## baddeleyite-type HfO2, La–Nb complex (La_Hf–Nb_Hf), charge +2, spin 1, about C1 symmetry, nucleus: Nb with 7 O at 1.87 to 2.27 Å, part of the defect, 7.77 Å from the atom with the most spin
DD-PBE0 on HSE06 geometries results
∫(ρ↑ − ρ↓) dV over the atom's Voronoi cell: 0.000 electrons

## 4H-SiC, substitutional vanadium impurity at the Si site complexed with a C monovacancy, 4H polytype, charge +2, spin 1/2, on the hexagonal site of C and the quasi-cubic site of Si, about Cs symmetry, nucleus: Si with 4 C at 1.88 to 1.90 Å, 3.23 Å from the atom with the most spin, mean of 2 alike
PBEsol on HSE06 geometries results
∫(ρ↑ − ρ↓) dV over the atom's Voronoi cell: 0.006 electrons

## Si-I, Zn–Co complex (Zn_Si–Co_i), charge 0, spin 1/2, about Cs symmetry, nucleus: Si with 4 Si at 2.36 to 2.39 Å and 1 Co at 2.81 Å, 2.81 Å from the atom with the most spin, mean of 2 alike
DD-PBE0 on HSE06 geometries results
remark: the ground state is unsure; may be spin-contaminated
∫(ρ↑ − ρ↓) dV over the atom's Voronoi cell: -0.003 electrons

## HfZrO4 [Pc], Ta on Hf's site next to Y on Zr's site, polar orthorhombic phase, Hf and Zr in alternate (001) planes, charge +1, spin 1/2, about C1 symmetry, nucleus: Hf with 7 O at 2.05 to 2.21 Å, 2.16 Å from the atom with the most spin
r2SCAN on HSE06 geometries results
remark: a lower, rearranged state exists
∫(ρ↑ − ρ↓) dV over the atom's Voronoi cell: -0.016 electrons